C18H14O2Se2 (P-1), using the C18H14O2S2 cell parameters; rVV10; directional harmonic mean hole mass ⟨1/mh*⟩⁻¹: 1.373 m_e
YLu2NbO7 (Cmcm), on the lattice of LaLu2NbO7; PBEsol; directional harmonic mean hole mass ⟨1/mh*⟩⁻¹: 2.007 m_e
Lu2CN2O2 (P63/mmc), using the In2CN2O2 cell parameters; r²SCAN; directional harmonic mean hole mass ⟨1/mh*⟩⁻¹: 2.079 m_e; Hill-averaged shear modulus GH: 30.78 GPa; isotropic Young's modulus in the Voigt–Reuss–Hill (VRH) scheme: 87.14 GPa; elastic stiffness constant C11: 248.8 GPa; elastic stiffness constant C12: 135.7 GPa
Mg2Mn2S3Se (Cm), under uniaxial strain of +3% in the [001] direction, other dimensions fixed; PBEsol; directional harmonic mean hole mass ⟨1/mh*⟩⁻¹: 1.149 m_e; maximum local spin moment: 4.126 Bohr magnetons; strain energy per atom: 5.187 meV per atom; σ (uniaxial, tension positive): 2.603 GPa